Calculated properties

We ran r2SCAN with half a core hole on an O atom (of a hydroxyl; neighbours Ga at 1.90 Å (which has 4 O), Ga at 1.97 Å (5 O); H at 0.971 Å; 0.97 Å from the defect) at interstitial H (charge +1; as a hydroxyl; nearest metals Ga at 2.4 Å, Ga at 2.4 Å, Zn at 2.4 Å, Ga at 2.7 Å and Zn at 2.8 Å) in a-InGaZnO (In:Ga:Zn = 1:2:1) (1 eV broadening, energies calibrated against the measured ZnO peak) (remark: not checked against measurements; a learned potential made the glass) and found that its peak cross-section of the O K-edge absorption (the only peak) is 1.36 Mb. When a top Cu atom (originally bonded to 4 Cl) carrying 2 PMe3 on CuCl2 (001) (in-plane supercell area: 1.67 nm2) is calculated with r2SCAN+rVV10 (remark: a lower magnetic state may exist; a state may be metastable; a structure isn't fully relaxed; another spin state is close in energy; includes a change of distant moments; its electronic state is in doubt), the Bader charge of the Cu atom is 0.70 e, the total Bader charge of the ligands is 0.78 e, the outward displacement of the Cu atom is 2.72 Å, the length of the Cu atom's shortest bond to the surface is 2.32 Å and the number of the Cu atom's remaining bonds to the surface is 3. We ran optB88-vdW//rev-vdW-DF2 on CoCp adsorbed on Co/Si-terminated CoSi2(110) (remark: the same calculation in rev-vdW-DF2 missed its lab check) and found that its formation energy (against Co(s), CH4(g) and H2(g)) is 4.37 eV. We ran PBEsol ΔSCF on r2SCAN+rVV10 geometries on a Mg atom (in C5H5Mg; bonded to 5 C, and to 3 O of the surface) of the adsorbed product of the step O-H* + MgCp2 → O-Mg(C5H5)* + CpH on hydroxylated MgO(111), with 13.1 bridging OH per nm² (coverage 1.09 per nm²) (remark: its lab check passed, but had no case like this; the product may have lower forms) and found that its core-level Mg 2p3/2 binding-energy shift (relative to the substrate's own line) is 1.19 eV. We ran r2SCAN + T-matrix and Boltzmann transport on a Ga-on-In substitution (Ga(In)) in bixbyite diindium trioxide (RTA solution at 300 K, 1×10²⁰ uncharged defects per cm³ on S6 indium positions) (remark: this method missed its lab check) and found that its phonon frequency (below which 50% of the heat is carried) is 1.5 THz and its phonon mean free path (below which 50% of the heat is carried) is 120 nm. We ran ωB97M-V//ωB97X-D3(BJ) on the dissociative (e,2e) ionization of gas-phase Mo(CO)4(NH3) to CO⁺ and neutral Mo(CO)3(NH3) (remark: not checked against measurements) and found that its thermochemical threshold energy at 0 K is 15.66 eV. When the exchange of a host Si atom with a neighboring Si vacancy in titanium monosilicide (TiSi) in Pnma, orthorhombic (2.39 Å hop along (-0.09, 0.5, 0.29) in fractional coordinates) is calculated with LAK + a wind-force scattering model (remark: the same calculation in r2SCAN missed its lab check; may be far off, as the crystal has few carriers; its sign is often wrong in transition metals), the electron-wind coefficient K, the wind's effective charge times the resistivity (negative if pushed along the electron flow) (current along the jump) is -84 μΩ cm. We ran r2SCAN+rVV10//rev-vdW-DF2 on the reaction [CH3][N]1[Si]2[N]([CH3])[C]12[CH3]* → cyclo[C(CH3)(NCH3)N(CH3)Si]* on Ir(111) (remark: the same calculation in rev-vdW-DF2 missed its lab check; only an estimate, as no saddle converged; further bonds break past the saddle) and found that its activation barrier from the adsorbed reactant is 1.16 eV.